2H-MoS2 (carriers: electrons) was studied in full matrix elements in PBEsol, on HSE06's bands, where its μe from full e–ph matrix elements equals 130 cm2/V·s.

Rb4Au3Br [Cmcm] was studied in G0W0 from r²SCAN, where its calculated Eg,dir − Eg (G0W0, no excitonic effects) equals 0.00 eV.

hexagonal LiMoN2 [P63/mmc] was studied in r²SCAN (remark: the magnetic order is undecided), where its highest magnetic moment on any atom equals 0.12 μB, its magnetisation μ0M equals 0.09 T, its Fermi-level spin polarization magnitude equals 36 % and its lowest energy among non-FM spin configurations, referenced to FM equals 0.0 meV per magnetic atom.

Within r²SCAN+rVV10, PHF4 [Cmcm] is found to have an E_form of -2.28 eV/atom.

Within r²SCAN with the coupling to phonons, Fe4RuSi5 [Pmma] (spin-orbit: if heavy) is found to have an electronic heat capacity coefficient calculated with r2SCAN, after any correction for spin-orbit interaction of 1.90 mJ/(mol K²).

Within GGA-PBEsol, cubic Na6GaH8 [Fm-3m] is found to have a mean atomic volume of 13.7 Å^3/atom.

Within HSE, AgGa2Si2AsP4 [C2] is found to have a calculated min. direct gap of 1.98 eV and a calculated band gap including spin-orbit coupling of 1.71 eV.

tetragonal LiAgIn2Te4 [I-4] was studied in Meep, on r²SCAN+rVV10 with the gap of HSE06, where its WGP ER (λ = 248 nm) equals 41.2 dB and its transmittance of the wire-grid polariser at a wavelength of 248 nm equals 42 %.

Within r²SCAN, the (201) surface plane of monoclinic Ti2Tc2C3 [C2/m] is found to have an electron work function of 4.28 eV.

α-LiGaGeO4 (carriers: electrons) was studied in HSE06 with spin-orbit coupling where it matters, where its average electron effective mass equals 0.44 mₑ.

Within GGA-PBEsol, tetragonal YAuH2 [P4/nmm] is found to have a ρ_calc of 9.82 g/cm^3, a formation energy with respect to competing phases of 76 meV atom⁻¹ and a DOS(EF) of 0.43 per eV per atom.

Within r²SCAN, rhombohedral Hf2PbC [R-3m] is found to have an incompressibility of 130 GPa.

orthorhombic CsCu2NbTe4 [Ama2] was studied in r²SCAN+rVV10, where its magnetization M equals 0.00 μB/atom.

trigonal K2Hg3Cd3Po4Te3 [P3] was studied in r²SCAN+rVV10, where its G equals 12 GPa and its Young's modulus E equals 31 GPa.

Within r²SCAN+rVV10, hexagonal Ag6Nb7S13F [P63] is found to have an E_form of -1.06 eV/atom.

Within phonons alone in r²SCAN, at 300 K, monoclinic Sc2GaSi [P21/m] is found to have a r2SCAN electron mean free path at 300 K, including any spin-orbit correction of 6.5 nm and an intrinsic (phonon-limited) resistivity ρe-ph at T = 300 K (r²SCAN plus SOC correction, if any) of 25.82 uOhm cm.